triclinic Hf₃ZrO₈ (P1) by LDA (remark: doubtful: it includes the strain energy of another functional's geometry) -> alloy formation enthalpy from the P21/c parent compounds HfO₂ and ZrO₂ 0.636 meV per atom
HfZrO4 (Pc) by HSE06 (remark: doubtful: it includes the strain energy of another functional's geometry) -> alloy formation enthalpy from the P21/c parent compounds HfO₂ and ZrO₂ 0.957 meV per atom